{"compound": "Cu", "space_group": "Fm-3m", "system": "ordered alloy with Y on 1 of 16 Cu sites, neutral Cu15Y cell of symmetry Im-3m, in tension along [110], other stresses relaxed", "method": "r2SCAN meta-GGA", "length of the most stretched Cu–Cu bond at 5.8% tensile strain [Å]": 2.695, "length of the most stretched Cu–Cu bond at 6.2% tensile strain [Å]": 2.713, "length of the most stretched Cu–Cu bond at 6.9% tensile strain [Å]": 2.738, "length of the most stretched Cu–Cu bond at 7.5% tensile strain [Å]": 2.761}